DFT results

baddeleyite-type HfO2, H at an interstitial site adjacent to C incorporated on the O sublattice, on the O site with 4 Hf neighbours at a mean 2.20 Å, net spin 1 μB at charge -2 and 0 μB at charge -3 / DD-r²SCAN (remark: one charge is never the lowest (negative U); the pair isn't bound at some charges; such values missed their lab check) / relaxation energy (charge -2, from the geometry of charge -3): 1.00 eV / Huang Rhys factor (charge -2, from the geometry of charge -3): 27 / effective phonon energy (charge -2, along the -2/-3 configuration coordinate): 30 meV / relaxation energy (charge -3, from the geometry of charge -2): 1.01 eV / Huang Rhys factor (charge -3, from the geometry of charge -2): 26 / effective phonon energy (charge -3, along the -2/-3 configuration coordinate): 32 meV
diamond cubic Si, substitutional Ta, net spin 1 μB at charge 0 and 2 μB at charge -1 / HISS (remark: such values missed their lab check) / relaxation energy (charge 0, from the geometry of charge -1): 0.03 eV / Huang Rhys factor (charge 0, from the geometry of charge -1): 1.2 / effective phonon energy (charge 0, along the 0/-1 configuration coordinate): 28 meV / relaxation energy (charge -1, from the geometry of charge 0): 0.03 eV / Huang Rhys factor (charge -1, from the geometry of charge 0): 1.3 / effective phonon energy (charge -1, along the 0/-1 configuration coordinate): 28 meV
α-quartz SiO2 in P3221, interstitial Fe, net spin 4 μB at charge +2 and 3 μB at charge +1 / hybrid DFT (HSE06) (remark: such values missed their lab check) / relaxation energy (charge +2, from the geometry of charge +1): 1.03 eV / relaxation energy (charge +1, from the geometry of charge +2): 1.23 eV
corundum (Al2O3), Os incorporated on the Al sublattice, net spin 1 μB at charge 0 and 0 μB at charge -1 / DD-r²SCAN (remark: such values missed their lab check) / relaxation energy (charge 0, from the geometry of charge -1): 1.19 eV / Huang Rhys factor (charge 0, from the geometry of charge -1): 16 / effective phonon energy (charge 0, along the 0/-1 configuration coordinate): 67 meV / relaxation energy (charge -1, from the geometry of charge 0): 1.15 eV / Huang Rhys factor (charge -1, from the geometry of charge 0): 15 / effective phonon energy (charge -1, along the 0/-1 configuration coordinate): 64 meV
4H-SiC in P63mc, No. 186, W incorporated on the Si sublattice, on the quasi-cubic site of Si, net spin 0 μB at charge +2 and 1 μB at charge +1 / DD-r²SCAN (remark: such values missed their lab check) / relaxation energy (charge +2, from the geometry of charge +1): 0.34 eV / Huang Rhys factor (charge +2, from the geometry of charge +1): 4.4 / effective phonon energy (charge +2, along the +2/+1 configuration coordinate): 69 meV / relaxation energy (charge +1, from the geometry of charge +2): 0.34 eV / Huang Rhys factor (charge +1, from the geometry of charge +2): 4.4 / effective phonon energy (charge +1, along the +2/+1 configuration coordinate): 68 meV
wurtzite AlN in P63mc, Si on N's site, net spin 2 μB at charge +3 and 3 μB at charge +2 / hybrid DFT (HSE06) (remark: one charge is never the lowest (negative U); the spin is unsure; a lower electronic state was found; such values missed their lab check) / relaxation energy (charge +3, from the geometry of charge +2): 1.53 eV / relaxation energy (charge +2, from the geometry of charge +3): 2.29 eV
beta-Si3N4 in P63/m, C on N's site, on the N site with 3 Si neighbours at a mean 1.73 Å, net spin 0 μB at charge +1 and 1 μB at charge 0 / hybrid DFT (HSE06) (remark: such values missed their lab check) / relaxation energy (charge +1, from the geometry of charge 0): 1.25 eV / relaxation energy (charge 0, from the geometry of charge +1): 3.49 eV
hexagonal La2O3, Y incorporated on the La sublattice, net spin 0 μB at charge 0 and 1 μB at charge -1 / DFT (r2SCAN) (remark: one charge would lose its carrier to a band; from an extrapolated curve; such values missed their lab check) / relaxation energy (charge -1, from the geometry of charge 0): 0.71 eV / Huang Rhys factor (charge -1, from the geometry of charge 0): 24
monoclinic ZrO2 in P21/c, Te on O's site, on the O site with 3 Zr neighbours at a mean 2.09 Å, net spin 1 μB at charge +1 and 0 μB at charge 0 / HISS (remark: it has rearranged away from the named sites; one charge is never the lowest (negative U); such values missed their lab check) / relaxation energy (charge +1, from the geometry of charge 0): 1.03 eV / Huang Rhys factor (charge +1, from the geometry of charge 0): 36 / effective phonon energy (charge +1, along the +1/0 configuration coordinate): 23 meV / relaxation energy (charge 0, from the geometry of charge +1): 1.20 eV / Huang Rhys factor (charge 0, from the geometry of charge +1): 41 / effective phonon energy (charge 0, along the +1/0 configuration coordinate): 25 meV
wurtzite GaN in P63mc, No. 186, Ga antisite on the N site, net spin 1 μB at charge +3 and 2 μB at charge +2, in a metastable form at charge +2 / DFT (r2SCAN) (remark: one charge is never the lowest (negative U); a lower electronic state was found; such values missed their lab check) / relaxation energy (charge +3, from the geometry of charge +2): 0.59 eV / relaxation energy (charge +2, from the geometry of charge +3): 1.48 eV
InGaZnO4 in P2/m, Re on Ga's site, with its cations ordered, net spin 0 μB at charge +4 and 1 μB at charge +3 / hybrid DFT (HSE06) (remark: such values missed their lab check) / relaxation energy (charge +4, from the geometry of charge +3): 0.93 eV / Huang Rhys factor (charge +4, from the geometry of charge +3): 27 / effective phonon energy (charge +4, along the +4/+3 configuration coordinate): 29 meV / relaxation energy (charge +3, from the geometry of charge +4): 1.01 eV / Huang Rhys factor (charge +3, from the geometry of charge +4): 28 / effective phonon energy (charge +3, along the +4/+3 configuration coordinate): 31 meV
zinc-blende Si0.5Ge0.5, missing Si atom adjacent to B incorporated on the Ge sublattice, an ordered alloy, net spin 2 μB at charge -1 and 1 μB at charge -2 / HISS (remark: the spin is unsure; the pair isn't bound at some charges; such values missed their lab check) / relaxation energy (charge -1, from the geometry of charge -2): 0.19 eV / Huang Rhys factor (charge -1, from the geometry of charge -2): 13 / effective phonon energy (charge -1, along the -1/-2 configuration coordinate): 15 meV / relaxation energy (charge -2, from the geometry of charge -1): 0.17 eV / Huang Rhys factor (charge -2, from the geometry of charge -1): 12 / effective phonon energy (charge -2, along the -1/-2 configuration coordinate): 14 meV